{"compound": "tetragonal ordered Mg0.5Zn0.5O", "space_group": "P4/mmm", "system": "+3% shear strain between [001] and [100]", "method": "PBE+D3(BJ)", "E_strain [meV per atom]": 2.913, "shearing stress [GPa]": 3.398}